We ran DFT-PBEsol on a Ga dopant on a Sn site (Ga(Sn)) in rhombohedral SnMgO3 (space group No. 155) (12.5% Ga) and found that its net spin magnetisation per cell is 0.996 μ_B and its largest single-site spin moment (m_max) is 0.128 μ_B.